DFT results

Formula & Space group & System & Method & Remark & Lowest stable charge [e] \\
\hline
zircon (ZrSiO4) & - & Ru-on-Zr substitution & HSE06 & the carriers may be the host's own; a charge may not be stable & -4 \\
ordered In0.75Al0.25As & #215 & Nb-on-Al substitution, alloy with an ordered atomic arrangement & DD-RSH-CAM & - & 0.00 \\
argutite (germanium dioxide) & - & Ir-on-Ge substitution & DD-RSH-CAM & - & -1 \\
cubic BAs & F-43m & K on B's site & DD-RSH-CAM & - & -2 \\
cubic ceria & - & Co interstitial & r²SCAN with HSE06 band edges & a lower state may be missing; a further charge may be stable & 0.00 \\
arsenic triselenide & #12 & Co interstitial & HSE06 & a lower state may be missing; a charge may not be stable; this method missed its lab check & -1 \\
ordered Ga0.5Al0.5Sb & #115 & N interstitial, alloy with an ordered atomic arrangement & DD-RSH-CAM & a lower state may be missing; this method missed its lab check & -1 \\
tantalum(V) nitride & #63 & Pd-on-Ta substitution, 4c Wyckoff site, 6 N neighbors, mean distance 2.08 Å & DD-RSH-CAM & a lower state may be missing; a further charge may be stable & -3 \\